Formula, System, Functional, Remark, Transition level above valence band of amorphous InGaZnO4 (+2/0) [eV]
O vacancy near the amorphous SiO2/amorphous InGaZnO4 interface, 5.6 Å from interface 2 on the amorphous SiO2 side, TASK, one site in one model; the same calculation in HSE06 missed its lab check, 1.41